| compound | symmetry | method | result |
|---|---|---|---|
| NTiV | P4/nmm | r2SCAN | r2SCAN resistivity of a square wire of width 8 nm at 300 K 24.3 μΩ·cm |
| CuGeP3Si | Cm | derived from HSE06, and from the study of doping limits (r2SCAN, against HSE06's band edges) | separation of the n-type and p-type Fermi-level pinning energies 1.69 eV |
| GeHg2Se4 | I-4 | r2SCAN+rVV10 | enthalpy of formation -0.3 eV/atom |
| BaAs2Se4 | P21/c | r2SCAN+rVV10 | computed energy band gap 1.1 eV |